Simulation summary

According to GGA-PBEsol, a neutral Sr vacancy (V_Sr) (next to 2 Ag, 2 Ge and 8 Si) in Sr2AgGeSi2 (Fmmm) (calculated in a cell of 24 atoms) has a DOS near E_F (about ±0.4 eV) of 0.343 states/eV per atom. According to LDA, Sc3Ni2In4 (P-6) has a DOS near E_F (about ±0.4 eV) of 0.459 states/eV per atom.